NaMn2PbF9 (No. 15) by PBE+U → volume 14 Å^3/atom
defect chalcopyrite ZnGa2Te4 (I-4) by GGA-PBEsol (remark: without LO-TO splitting) → highest Γ-point phonon frequency 214 cm-1
double perovskite Sr2AlSbO6, +0.75% uniaxial strain along [110] by PBE+D4 → calculated minimum direct energy gap 1.373 eV
CdCu2 (No. 139), on the lattice of ScCu2 by r2SCAN+rVV10 → density of electronic states g(E) within roughly 0.2 eV on either side of the Fermi level 0.289 states/eV per atom, Fermi-surface average of vF 12.74 10⁵ m/s